Calculated properties

DFT (PBEsol) predicts that Ga_Zn (site 1 of 3) in Cd2HgZn3S6 [P3m1] (1/12 substitution) (remark: doubtful: the moment doesn't fit the electron count, so bands are partly filled on this k-mesh) has a net magnetic moment of the simulation cell (spin only) of 0.556 Bohr magnetons and a largest atomic spin magnetic moment of 0.086 Bohr magnetons. r2SCAN meta-GGA gives AuCu2Sn3 [P-3m1] a cell length a of 4.212 Å and a cell length c of 15.61 Å. r2SCAN meta-GGA gives MnNi3Ga [C2/c] (remark: doubtful) a frequency of the lowest Γ-point optical mode (negative values denote imaginary frequencies) of 80.48 cm⁻¹. DFT (PBEsol) predicts that FePd3Ni2 [P2/m] (remark: doubtful: it relaxed to a cell whose proportions differ from the given one's by over 8%) has a density of electronic states g(E) within roughly 0.4 eV on either side of the Fermi level of 1.037 states/eV per atom, a near-E_F spin polarization of -53.18 %, a G_H of 88.50 GPa, a polycrystalline Young's modulus (Hill) of 232.3 GPa, a largest atomic spin magnetic moment of 3.163 Bohr magnetons and a Poisson's ratio (Voigt–Reuss–Hill average) of 0.312. r2SCAN meta-GGA gives Zn5S3Se2 [Imm2] a V/N of 20.8 Å^3/atom. DFT (PBEsol) predicts that La2Co3NiSi4 [C222] has a density of electronic states g(E) within roughly 0.4 eV on either side of the Fermi level of 0.805 states/eV per atom, a near-E_F spin polarization of 0.81 % and a largest atomic spin magnetic moment of 0.586 Bohr magnetons. SevenNet-l3i5 (machine-learned potential) gives LuLaO2 [R-3m] a V/N of 15.3 Å^3/atom. r²SCAN+rVV10 predicts that the (10-10) surface of W2Co3Ni3 [R32] (3.9 Å film) has a density of electronic states g(E) within roughly 0.2 eV on either side of the Fermi level of 0.827 states/eV per atom, a near-E_F spin polarization of -19.90 % and a largest atomic spin magnetic moment of 1.846 Bohr magnetons. DFT-LDA predicts that a (110) film of Hf2MnRh (about 9 Å thick) has a density of electronic states g(E) within roughly 0.2 eV on either side of the Fermi level of 0.889 states/eV per atom, a near-E_F spin polarization of -44.19 % and a largest atomic spin magnetic moment of 2.221 Bohr magnetons. DFT (PBEsol) predicts that Cu substituting for Ir in Ti3Ir2Si3 [Cmcm] (1 in 12) has an energy of substitution of 1.19 eV. MACE-MPA-0 (machine-learned potential) predicts that Al_Zn (site 4 of 6) in MgZn3S2Se2 [P3m1] (1/18 substitution) has an energy of substitution of -0.14 eV. DFT (PBEsol) gives Ti2Ag2Cu2AlGa [P-4m2] (remark: doubtful: the cell and its end members may not have kept one structure) an enthalpy of mixing ΔH_mix from the F-43m end members TiAgCuAl and TiAgCuGa of -2.068 meV per atom. r²SCAN+SOC predicts that the (11-20) face of TiMoC [R3m] (9.1-Å-thick slab) has a surface energy σ of 3.17 J/m2. DFT-LDA gives the (10-10) surface of Pb6STe5 [P-3m1] (11.7 Å film) a VBM depth below vacuum of 4.64 eV. SevenNet-0 (machine-learned potential) predicts that the (010) face of K2HOCl [P21/m] (8.3-Å-thick slab) has a surface energy σ of 0.25 J/m2. PET-OMAD-S (machine-learned potential) gives MgHfPt2As2 [I-42d] an elastic constant C44 of 47.95 GPa, an ω_max(Γ) of the simulation cell of 252.1 cm⁻¹, a Poisson's ratio (Voigt–Reuss–Hill average) of 0.372, a longitudinal sound speed in the polycrystalline material of 3.867 km/s, a transverse wave speed c_T in a polycrystalline solid of 1.746 km/s and a θ_D from elastic constants of 219.7 K. r2SCAN meta-GGA predicts that B substituting for C in Hf4AuZnC2 [P-6m2] (1 in 8) has a cell length a of 3.282 Å, a cell length c of 14.11 Å, an average nearest-neighbor distance at the 6-coordinate dopant site of 2.316 Å and a relative variation of the volume per atom of 0.760 %. HSE06 hybrid DFT predicts that Se substituting for S in PtPS [P213] (1 in 16) (remark: doubtful: it includes the strain energy of another functional's geometry) has an energy of substitution of 0.20 eV. PET-MAD-S 1.6 (machine-learned potential) predicts that Br substituting for S (site 2 of 2) in Y6As2PS3 [P-1] (1 in 9) has an energy of substitution of 1.89 eV. PBEsol+SOC predicts that the (100) face of CaPdGa2Ge [I4mm] (8.2-Å-thick slab) has a work function Φ of 3.93 eV. r2SCAN meta-GGA gives a neutral O vacancy in Sc6O [P-31m] (28-atom cell, Sc-rich) a defect formation energy of 0.01 eV. MACE-MPA-0 (machine-learned potential) gives Ag2Cr2TiSe6 [P-31m] a frequency of the lowest Γ-point optical mode (negative values denote imaginary frequencies) of 26.65 cm⁻¹. HSE06 hybrid DFT predicts that a (100)-oriented slab of MnNi4Ge (~11 Å thick, indexed on the ordered crystal's axes) has a total magnetic moment per atom of 1.05 Bohr magnetons per atom. HSE06 hybrid DFT predicts that the (100) face of YRhAu2 [I-4m2] (12.5-Å-thick slab) (remark: doubtful: it includes the strain energy of another functional's geometry) has a surface energy σ of 1.33 J/m2.